| Compound | Case | Theory | Remark | Thermodynamic transition level ε(0/-1) relative to the Si valence band maximum [eV] |
|---|---|---|---|---|
| near-interface Si dangling bond backed by three Si, SiO2 on Si(001), model 3 | depth in Si = 0.9 Å, relative to interface 2 | HISS | one site in one model; the same calculation in HSE06 failed its lab check | 1.28 |